Simulation summary

1. densified amorphous SiO2, reaction Si-O + HF → Si-F + H-O of one molecule with one Si-O bond, at one 1.62 Å bond picked as typical, with the attacked Si bonded to 4 O, and the leaving O to 2 Si at an angle of 139° to the bond, before the molecule comes: r2SCAN+rVV10 (remark: the glass is a bond-switching model) QTAIM charge of the attacked Si center 3.27 e, Bader charge q(O) of the leaving atom -1.64 e
2. missing oxygen atom in a low-density amorphous InGaZnO4 network of 5.24 g/cm³, EF at CBM, ½O2 as reference state, 168-atom structure no. 8: HISS (remark: a learned potential made the glass; not checked against measurements; corrected for the glass's own relaxation) E_f at the most stable site (q = 0) 3.16 eV
3. m-zirconium(IV) oxide, H_{i} defect, charge +1, C1 symmetry, atom: the defect's H, with 1 O and 1 Zr as neighbours: r2SCAN single-atom spring constant k_max along the stiffest direction with all other atoms clamped 43.2 eV/Å², on-site force constant along the intermediate principal axis (all other atoms fixed) 2.97 eV/Å², lowest eigenvalue of the single-atom Hessian (all other atoms frozen) 1.96 eV/Å², ΔZPE (H − D, harmonic approximation) 89 meV
4. attack of HF2⁻ on Si(OH)3-CH2SiH3 (a cluster representing SiC or SiCO) with Si–C cleavage in water, explicit solvation by 2 further H2O, 1 mol dm⁻³ etchant, by an associative mechanism: DLPNO-CCSD(T)/CBS//B3LYP-D4 plus ωB97M-V/SMD solvation (remark: this method missed its lab check) ΔG(separated reactants → reactant complex) at 25 °C 8.4 kJ/mol, free energy of the Si–F bond-forming transition state TS1 relative to the isolated reactants at 25 °C 56.6 kJ/mol, relative Gibbs energy of the intermediate adduct (25 °C, separated reactants taken as zero) 33.9 kJ/mol, relative free energy of TS2 at 25 °C (Si-C cleavage and H transfer, separated reactants taken as zero) 146.2 kJ/mol, free energy of the product complex with respect to the isolated reactants at 25 °C -85.2 kJ/mol
5. clean (111) surface of rhodium, C atom (bonded to 3 H and Si; one of 3 alike) of intact adsorbed SiMe3(OMe), adsorbed at an areal density of 1.01/nm²: r2SCAN ΔSCF on r2SCAN+rVV10 geometries (remark: its lab check passed, but had no case like this) C 1s core-electron binding energy (CEBE) from EF on a scale anchored to one measured line 283.80 eV
6. wurtzite-type ZnO with beryllium substituted on 33.3% of the cation sites, zero stress, one Zn32Be16O48 SQS supercell, best unconstrained minimum-energy path found for switching 48 f.u.: LDA (remark: not checked against measurements) ferroelectric switching energy barrier 59.7 meV per formula unit
7. amorphous In-Ga-Zn-O (In:Ga:Zn = 1:3:2), H atom (neighbours Zn at 1.80 Å (which has 3 O); nearest O at 2.08 and 2.75 Å) with the most spin in its sphere at an O vacancy holding two H (charge +1; as two H on metals; the missing O was bonded to 1 In, 1 Ga and 2 Zn; nearest metals Ga at 1.7 Å, Zn at 1.9 Å, Zn at 2.3 Å, In at 2.8 Å and Zn at 3.5 Å): LAK on r2SCAN geometries (remark: a learned potential made the glass; this form is never the stable one in HSE06) l = 0 component of the spin population in the atom's PAW augmentation sphere 0.284 electrons
8. bare Ru(0001), (cyclopentadienyl)tris(dimethylamido)hafnium adsorbed on a full inhibitor layer of 1-hexyne (bound by BuCCH → C6H9* + ½ H2; 6.3 per nm²), less one molecule per cell,, 1.57 nm² cell: transition-state theory on optB88-vdW//r2SCAN+rVV10 (remark: not checked against measurements; with estimated vibrations) decadic logarithm of the molecular desorption rate constant in s⁻¹ at 150 °C 11.1, decadic logarithm of the molecular desorption rate constant in s⁻¹ at 250 °C 12.7
9. hydroxyl-covered wurtzite-type ZnO(0001) bearing 5.6 bridge-bonded OH groups per square nanometer, O atom (bonded to Mo, and to Zn of the surface) of intact adsorbed MoO2Cl2, adsorbed at an areal density of 0.92/nm²: r2SCAN ΔSCF on r2SCAN+rVV10 geometries (remark: not checked against measurements; the slab has an unscreened polarization field; partly dissociated, with a bond stretched by over 18%; a bond of the surface opens) O 1s core-electron binding energy shift (ΔCEBE) relative to O bound to Mo in an isolated MoO2Cl2 molecule -4.49 eV, O 1s binding-energy shift excluding final-state relaxation, relative to O bound to Mo in gaseous MoO2Cl2 -3.01 eV, O 1s core-level shift minus its initial-state part, relative to O bonded to Mo in gas-phase MoO2Cl2 -1.48 eV
10. Ga8Ir3Lu3 (#71), r2SCAN-relaxed structure, a < b < c: HSE06 ballistic conductance per unit area across the (001) plane 0.232 ×10¹⁵ S/m², ballistic conductance per unit area across the (100) plane 0.419 ×10¹⁵ S/m², ballistic conductance per unit area across the (010) plane 0.328 ×10¹⁵ S/m², ballistic conductance per unit area across the (110) plane 0.405 ×10¹⁵ S/m², ballistic conductance per unit area across the (101) plane 0.404 ×10¹⁵ S/m², ballistic conductance per unit area across the (011) plane 0.315 ×10¹⁵ S/m²
11. gaseous Zn2Cl4 in the saturated vapor over solid ZnCl2, framework structure, space group P21/c, 12 formula units per primitive cell: r2SCAN+rVV10//rev-vdW-DF2 (remark: the same calculation in rev-vdW-DF2 missed its lab check on differences between like compounds; melting and decomposition are ignored) amount fraction at the temperature at which the equilibrium vapour pressure is 1 Torr 0.015
12. bare Mo(110), intact adsorbed acetic acid, coverage 0.89 per nm²: r2SCAN on r2SCAN+rVV10 geometries Φ_(surface+adsorbate) 4.00 eV
13. tellurium-doped GaAs (F-43m) with a dopant concentration of 3.4×10²⁰ atoms/cm³ (1.56% of the arsenic replaced), periodically doped with neutral impurities, r2SCAN cell parameters from before doping: r2SCAN (remark: not checked against measurements) shift of the Fermi level relative to the conduction band edge due to spin-orbit coupling (rigid-band undoped host, same electron count) -0.001 eV
14. the reaction cyclo[CH2CH2CH2CH2CH2CH]* → cyclo[CH2CH2CH2CH2CHCH]* + H* on Si-terminated hexagonal MoSi2(10-11): rev-vdW-DF2 (remark: this method missed its lab check) forward barrier Ea,fwd, referenced to the adsorbed reactant 1.40 eV
15. gas-phase reaction Zr(MeCp)2Me(OMe) + NH3 → Zr(MeCp)2Me(NH2) + MeOH: r2SCAN-D4//ωB97M-V (remark: not checked against measurements; the saddle lies below the separated products; the barrier from the reactants' complex may be much higher) ΔH^‡ at 298 K for one step, referenced to isolated reactants 60.5 kJ/mol
16. hydroxylated MgO(111) with 13.1 bridging OH per nm², reaction O-H* + MgCp2 → O-Mg(C5H5)* + CpH (first ligand exchange), lateral cell area of 0.91 nm²: r2SCAN+rVV10 (remark: not checked against measurements) binding energy before reaction (negative if bound) -1.51 eV, net reaction energy including product desorption, from separated reactants to separated products -0.80 eV, reaction energy to the adsorbed product state, referenced to the separated reactants, before desorption -1.17 eV, energy needed to release the adsorbed product into the gas phase 0.37 eV
17. monoclinic hafnium(IV) oxide (#14), Au_{Hf} defect, charge 0, spin 1/2, about C1 symmetry, nucleus: Hf with 7 O at 2.07 to 2.16 Å, 2.07 Å from the atom with the most spin: DD-PBE0 on HSE06 geometries (remark: this charge is never the stable one; the isotropic part lacks core polarization) isotropic component of the ¹⁷⁷Hf hyperfine tensor -23.2 MHz, ¹⁷⁷Hf dipolar HFC A_dip (A∥ = A_iso + 2A_dip) 0.65 MHz
18. (111) face of silicon whose topmost atoms each carry a single hydrogen atom, Cl atom (in Cl2HMoO2; bonded to Mo; one of 2 alike) of reacted MoO2Cl2 (split into Cl2MoO (on H and Si) and O (on Si)), adsorbed at an areal density of 0.87/nm²: HSE06 ΔSCF on r2SCAN+rVV10 geometries (remark: not checked against measurements; other products may be lower) Cl 2p3/2 core-electron binding energy shift (ΔCEBE) relative to Cl bound to Mo in an isolated MoO2Cl2 molecule -4.51 eV
19. the reaction Ta(CH3O)2(NH3)* → Ta(CH3OH)(CH3O)(NH2)* on N-terminated ε-TaN(10-11): rev-vdW-DF2 N–H distance in the transition state, breaking bond 1.42 Å, TS O···H distance (bond formation) 1.14 Å, abs(ν_imag) at the TS, rigid slab 872 cm^-1, total net Bader charge of the adsorbed species in the TS geometry 0.61 e, E_ZPE(TS) − E_ZPE(IS) -0.14 eV
20. the reaction cyclo[C(CH2CH3)(SiH)CHCHCHCH]* → (EtCp)* + SiH* on Si-terminated CoSi2(111): optB88-vdW//rev-vdW-DF2 (remark: the same calculation in rev-vdW-DF2 missed its lab check; the barrier may be too low, as DFT didn't follow the whole path) forward barrier Ea,fwd, referenced to the adsorbed reactant 0.67 eV
21. H adatom defect in free-standing monolayer GaTe: r2SCAN+rVV10 + spin-orbit coupling (remark: the same atoms are lower as another defect; such values missed their lab check) (0/+) defect level above the top of the valence band 0.98 eV, (0/+) defect level below the bottom of the conduction band 0.73 eV, position of the +1/0 defect transition level relative to E_vac -4.43 eV, (-/0) defect level above the top of the valence band 1.40 eV, (-/0) defect level below the bottom of the conduction band 0.31 eV, position of the 0/-1 defect transition level relative to E_vac -4.00 eV
22. ScAl2 (#227), vacancies created by randomly removing Sc atoms, Sc-site fraction 18%, overall site fraction 5.9/100: PBEsol minimum Sc–Sc nearest-neighbor distance 3.23 Å, closest Sc···Al contact 3.02 Å, minimum Al–Al nearest-neighbor distance 2.60 Å
23. gaseous Fe(acac)2, acac: acetylacetonato: r2SCAN-D4//PBE0-D3(BJ) triplet energy relative to the quintet 42.9 kJ/mol
24. initially bare Cu(111), then modified (added Cl: 4.6 per nm²), recoil ejection of Cl from the surface, kick along the outward normal to the Cl atom, which has 3 Cl-Cu bonds to the surface and is outermost, 0.66 nm² cell at 0 K: r2SCAN (remark: this method missed its lab check on differences between elements' cohesive energies) energy cost of removing a neutral chlorine atom with all atomic positions fixed 3.46 eV